{"compound": "AgCu", "space_group": "No. 221", "method": "HSE06", "electronic DOS in a window of about ±0.2 eV centered on the Fermi energy [states/eV per atom]": 0.251}
{"compound": "Ge4RuP4", "space_group": "P1", "system": "+3% biaxial strain in the (001) plane, other dimensions held", "method": "r²SCAN", "E_strain [meV per atom]": 26.00, "average in-plane stress (tensile positive) [GPa]": 7.113}
{"compound": "Rb2PdH2", "space_group": "I4/mmm", "method": "LDA", "hole eff. mass (directional harmonic avg.) [m_0]": 2.167}
{"compound": "cubic rubidium tantalate", "system": "at the lattice parameters of KTaO₃", "method": "HISS+SOC", "calculated smallest valence-to-conduction band gap at the same k-point [eV]": 4.528}
{"compound": "Ti₂BTe", "space_group": "No. 166", "method": "SOGGA", "electronic DOS in a window of about ±0.2 eV centered on the Fermi energy [states/eV per atom]": 0.656, "Fermi-surface average of vF [10⁵ m/s]": 3.351}
{"compound": "ordered Mg₀.₇₅Zn₀.₂₅O", "space_group": "No. 156", "system": "+1.5% equibiaxial strain in (0001), other strain components zero", "method": "rigid-ion Morse (force field)", "E_strain [meV per atom]": 4.814, "average in-plane stress (tensile positive) [GPa]": 4.151}
{"compound": "bismuth pyrostannate", "space_group": "No. 12", "method": "HSE06", "mean bond length between the Sn site and its 4 nearest neighbours [Å]": 1.977}
{"compound": "Pt₂NiPdSi₂", "space_group": "No. 115", "method": "PBEsol", "electronic DOS in a window of about ±0.4 eV centered on the Fermi energy [states/eV per atom]": 0.192, "Γ-point frequency of the computational cell's topmost phonon branch [cm-1]": 462.6, "enthalpy of mixing ΔH_mix from the P4/nmm end members PtNiSi and PtPdSi [meV per atom]": 16.82}
{"compound": "KIrTe₂", "space_group": "No. 164", "method": "AM05", "formation energy per atom [eV per atom]": -0.46}
{"compound": "Se₂S", "space_group": "No. 5", "system": "biaxially strained by -0.5% in the (010) plane", "method": "r2SCAN+rVV10", "remark": "doubtful: it relaxed to a cell whose proportions differ from the given one's by over 8%", "average volume per atom [Å³ per atom]": 26.0}
{"compound": "Sc₂TiN₃", "space_group": "No. 71", "system": "at the lattice parameters of Sc₂ZrN₃", "method": "HSE06", "remark": "without LO-TO splitting", "highest phonon wavenumber at q = 0 (without LO–TO splitting) [cm-1]": 539}
{"compound": "Rb4Li4TeSe3", "space_group": "I4mm", "method": "PET-OMat-S (machine-learned potential)", "B0 [GPa]": 19}
{"compound": "Pd7Sn", "space_group": "Fm-3m", "method": "r²SCAN", "formation energy per atom [eV per atom]": -0.27}
{"compound": "PbGeSi", "space_group": "No. 12", "method": "PET-OMat-S (machine-learned potential)", "B0 [GPa]": 49}
{"compound": "Mg2C3", "space_group": "Pnnm", "method": "r²SCAN", "average volume per atom [Å³ per atom]": 12.5}
{"compound": "YCo₂P₂", "space_group": "No. 139", "method": "PET-OMat-S (machine-learned potential)", "average volume per atom [Å³ per atom]": 13.8}
{"compound": "Li₂BaCaSbAs", "space_group": "No. 12", "method": "PBEsol", "remark": "doubtful: it relaxed to a cell whose proportions differ from the given one's by over 8%", "static εr": 25.0}
{"compound": "InWN3", "space_group": "P21/m", "method": "DD-RSH-CAM", "calculated electronic band gap [eV]": 2.29}
{"compound": "potassium nitrate", "space_group": "No. 155", "method": "HSE06", "ρ_calc [g cm⁻³]": 1.886, "average nearest-neighbor distance ⟨dNN⟩ [Å]": 1.554, "length of lattice vector a [Å]": 5.563, "length of lattice vector c [Å]": 9.964, "mean bond length between the K site and its 6 nearest neighbours [Å]": 2.772, "observed": "KNO3 (Pnma): density 2.109 g/cm³ (specific gravity)"}
{"compound": "TiRuAl₄", "space_group": "No. 65", "method": "HISS+SOC", "electronic DOS in a window of about ±0.2 eV centered on the Fermi energy [states/eV per atom]": 0.201}
{"compound": "AlB₂N₃", "space_group": "No. 119", "system": "biaxially strained by +0.5% in the (001) plane", "method": "r²SCAN", "average volume per atom [Å³ per atom]": 7.3}
{"compound": "Mg₂Cd₂S₃Te", "space_group": "No. 65", "method": "HSE06", "remark": "without LO-TO splitting", "highest phonon wavenumber at q = 0 (without LO–TO splitting) [cm-1]": 261}
{"compound": "PbCdSSe", "space_group": "P3m1", "method": "optB86b-vdW", "remark": "doubtful", "effective mass of electrons [m_0]": 0.21}
{"compound": "FeB-type TiSi", "space_group": "Pnma", "system": "-1% biaxial strain in the (001) plane", "method": "r²SCAN", "distance from titanium to the furthest atom in its first coordination sphere [Å]": 2.746, "lattice strain perpendicular to the (001) planes [%]": 0.507}
{"compound": "Cs₂NaAlBr₆", "space_group": "No. 225", "method": "PBEsol", "B0 [GPa]": 19}
{"compound": "Cd₂Zn₂S₃Se", "space_group": "No. 25", "method": "PET-OMat-S (machine-learned potential)", "B0 [GPa]": 57}
{"compound": "ZnSiN2", "space_group": "I-42d", "system": "+2% biaxial strain in the (110) plane", "method": "LDA", "average volume per atom [Å³ per atom]": 10.3}
{"compound": "TiV₂Ru", "space_group": "No. 216", "system": "under an applied pressure of 9 GPa", "method": "r²SCAN", "remark": "without LO-TO splitting", "highest phonon wavenumber at q = 0 (without LO–TO splitting) [cm-1]": 303}
{"compound": "ZrSi₂C₃", "space_group": "No. 44", "system": "+3% strain along the [010] axis, no transverse cell relaxation", "method": "sX-LDA", "calculated electronic band gap [eV]": 0.80}
{"compound": "Cd₂Si₂PSb₂As", "space_group": "No. 5", "method": "MACE-MPA-0 (machine-learned potential)", "S-wave velocity of the polycrystalline material [km/s]": 1.935, "elastic Debye temperature θD [K]": 215.8}
{"compound": "Rh₃Co", "space_group": "No. 221", "method": "PBEsol+DMFT", "largest lasting magnetic moment of any d shell in the paramagnetic regime [μ_B]": 0.910, "highest instantaneous on-site magnetic moment of the d electrons [μ_B]": 1.718, "effective mass enhancement": 1.647}
{"compound": "Ba3La", "space_group": "P4/mmm", "method": "HSE06", "remark": "doubtful: it includes the strain energy of another functional's geometry", "formation energy per atom [eV per atom]": 0.13}